DFT results

Calculations on CsBH4 [F-43m] with PET-OMAD-S (machine-learned potential) yield an atomic volume of 15.6 Å^3/atom.
With hybrid DFT (HSE06), we obtain for La4N2Se3 [C2/c] an atomic volume of 25.4 Å^3/atom.
Calculations on Au2HgGeTe4 [I-42m] (+1% uniaxial strain parallel to [100]) with DFT (r2SCAN) yield an atomic volume of 31.7 Å^3/atom.
Calculations on RuRh5 intermetallic [Cmmm] with DFT (PBEsol) yield an atomic volume of 13.5 Å^3/atom.